PtZn₂Ge (space group P6₃/mmc, hexagonal) by DFT (r2SCAN) → bulk modulus B 130 GPa
Ba₂Mg₃Zn (space group R-3m, rhombohedral) by DFT (r2SCAN) → bulk modulus B 24 GPa
La₂TiRh₄P₃ (space group P-4m2, tetragonal) by DFT (r2SCAN) → bulk modulus B 157 GPa
RhIrIn₄ (space group P4/mmm, tetragonal) by DFT (r2SCAN) → bulk modulus B 116 GPa
FePd₂Cu (space group I4/mmm, tetragonal) by DFT (r2SCAN) → bulk modulus B 181 GPa
BaGa2Se4 (space group I422) by r²SCAN+rVV10 → bulk modulus B 33 GPa
EuAg2Si2 (space group I4/mmm) by DFT (r2SCAN) → bulk modulus B 85 GPa
NiS₂O₆ (space group R3, rhombohedral) by r²SCAN+U+rVV10 → bulk modulus B 28 GPa